Calculated properties

SCAN+rVV10 gives Zn4Cd4S5Se3 (#156) a CBM effective mass of 0.14 m_0.